At the PBEsol level, tetragonal Fe$_6$PtPdAg$_2$ (P4mm, no. 99) shows a magnetic moment per atom of 1.7 Bohr magnetons per atom.
According to HSE06, tetragonal Sn$_2$CrTe$_2$F$_2$ (P$\bar{4}$m2, no. 115) (+1.5% biaxial strain parallel to (001)) (remark: not the ground state) has a magnetic moment per atom of 0.0 Bohr magnetons per atom.
According to r2SCAN, trigonal TiMoCo (P3m1, no. 156) has a magnetic moment per atom of 0.5 Bohr magnetons per atom.
At the HSE06 level, hexagonal Y$_2$Co$_6$Al$_3$B (P$\bar{6}$m2, no. 187) (in the Y$_2$Ir$_6$Al$_3$B lattice) shows a magnetic moment per atom of 0.7 Bohr magnetons per atom.
According to TM, cubic NbNi$_7$ (Fm$\bar{3}$m, no. 225) (remark: doubtful) has a magnetic moment per atom of 0.2 Bohr magnetons per atom.
According to PBEsol, MnPt2Sb (Fm-3m) has a magnetic moment per atom of 1.0 Bohr magnetons per atom.
At the vdW-DF2 level, tetragonal CrPt$_4$CoP (P4/mmm, no. 123) shows a magnetic moment per atom of 0.6 Bohr magnetons per atom.
According to PBEsol, Mg3Co4Ga (P4/mmm) (on the lattice of Mg3Rh4Ga) has a magnetic moment per atom of 0.2 Bohr magnetons per atom.